Calculated properties

## 4H-SiC (P63mc), Si on C's site next to Si on C's site, in its lowest form at each charge
HSE results
remark: its two charges lie on unlike sites or axes; not checked against measurements
trap level Et − Ev (1+/0): 1.19 eV
∂(ε(+1/0) − E_VBM)/∂P: 12 meV/GPa
d[EC − ε(+1/0)]/dP: -10 meV/GPa